evGW0@r²SCAN run on tetragonal Ag3H2F [I4/mmm, tetragonal] finished: calculated smallest direct gap = 1.364 eV
r²SCAN+rVV10 run on rhombohedral Ga3B2As5 [R3m, rhombohedral] finished: calculated smallest direct gap = 0.300 eV
HSE06 run on monoclinic In2GaAlAs4 [Cm, monoclinic] finished: calculated smallest direct gap = 0.924 eV
LDA run on rhombohedral NaCaMgInBr6 [R3, rhombohedral] finished: calculated smallest direct gap = 3.053 eV
r²SCAN-L run on half-Heusler ZrCoAs, +1.2% biaxial strain in the (001) plane finished: calculated smallest direct gap = 1.952 eV
HSE06 run on monoclinic Ba3Sr3P3ICl2 [Cm, monoclinic], -3.6% biaxial strain in the (001) plane finished: calculated smallest direct gap = 2.012 eV, energy difference ΔE with respect to the unstrained lattice = 18.25 meV/atom, average in-plane stress (tensile positive) = -2.418 GPa
evGW0@r²SCAN run on LaYO3 [Imma] finished: calculated smallest direct gap = 5.873 eV
HSE06+D3(BJ) run on monoclinic La3H3I2ClBr3 [Cm, monoclinic] finished: calculated smallest direct gap = 4.534 eV